Simulation summary

cubic Y2O3 [Ia-3], Al on Y's site next to Si on Y's site, charge +1, on the Y site with 6 O at 2.28 Å and the Y site with 6 O at 2.25 to 2.33 Å
functional: r²SCAN
Bader charge of Y (one atom 3.0 Å from the defect's centre): 2.22 e
Bader charge of Y (one atom 3.1 Å from the defect's centre): 2.21 e
Bader charge of O (one atom 3.5 Å from the defect's centre): -1.41 e
Bader charge of O (one atom 3.6 Å from the defect's centre): -1.53 e
Bader charge of Y (one atom 3.6 Å from the defect's centre): 2.21 e
Bader charge of O (one atom 3.7 Å from the defect's centre): -1.58 e

Y_i in amorphous Zr41Si11N48, relaxed from the largest voids, mean over sites
functional: r²SCAN
remark: a learned potential made the glass
Bader charge of Y (at the easiest hop's saddle): 1.81 e
Bader volume of Y (at the easiest hop's saddle): 14.7 Å³
magnetic moment of Y (at the easiest hop's saddle): 0.1 μB
distance from Y to its nearest atom (at the easiest hop's saddle): 2.23 Å

Y_i in amorphous TaC, relaxed from the largest voids, mean over sites
functional: r²SCAN
remark: a learned potential made the glass
Bader charge of Y (at the easiest hop's saddle): 1.61 e
Bader volume of Y (at the easiest hop's saddle): 13.8 Å³
magnetic moment of Y (at the easiest hop's saddle): 0 μB
distance from Y to its nearest atom (at the easiest hop's saddle): 2.32 Å

Y_i in amorphous W2C, relaxed from the largest voids, mean over sites
functional: r²SCAN
remark: a learned potential made the glass
Bader charge of Y (at the easiest hop's saddle): 1.57 e
Bader volume of Y (at the easiest hop's saddle): 12.9 Å³
magnetic moment of Y (at the easiest hop's saddle): 0 μB
distance from Y to its nearest atom (at the easiest hop's saddle): 2.27 Å

Y_i in amorphous Ta4N, relaxed from the largest voids, mean over sites
functional: r²SCAN
remark: a learned potential made the glass
Bader charge of Y (at rest): 1.37 e
Bader volume of Y (at rest): 14.5 Å³
magnetic moment of Y (at rest): 0 μB
distance from Y to its nearest atom (at rest): 2.42 Å

HZO [Pc], yttrium-on-hafnium substitution complexed with a scandium-on-hafnium substitution, polar orthorhombic phase, Hf and Zr in alternate (001) planes, charge 0, atom: Y with 7 O at 2.16 to 2.35 Å, part of the defect
functional: r²SCAN
Bader charge of Y (ground state): 2.24 e